Simulation summary

At the HSE06+BSE level, CAl₄Cl₆O (R3m) (at 1 GPa) shows a ground-state direct-exciton binding energy of 1.380 eV and a spectral position of the lowest-energy bright exciton of 2.098 eV.
According to HSE06+BSE, AuC₆F₅ (Cmcm) has a ground-state direct-exciton binding energy of 0.990 eV.
According to HSE06+BSE, YOCl (Pmmn) has a ground-state direct-exciton binding energy of 1.071 eV, a spectral position of the lowest-energy bright exciton of 5.758 eV and an index of refraction at 589 nm (excitons included) of 1.854.
At the HSE06+BSE level, BTe (Fmm2) (+2.25% shear strain between [010] and [100]) shows a ground-state direct-exciton binding energy of 0.315 eV and an index of refraction at 589 nm (excitons included) of 3.337.